First-principles data

dehydrated a-SiO2 surface carrying free OH groups (1.4 per nm²) alongside strained, exposed Si atoms, surface Si atom (bonded to 4 O, and to N of the adsorbate; 1.5 Å below the adsorbate-free surface's top heavy atom) beside intact adsorbed 1,2,4-triazole, adsorbed at an areal density of 0.69/nm²
functional: r²SCAN+rVV10
remark: one small patch, and a learned potential made the glass; the surface is metastable, as it has a lower form
distance from Si to its nearest bonded O neighbour: 1.69 Å
d_max(Si–O): 1.74 Å
substrate–adsorbate bond distance d(Si–N): 1.88 Å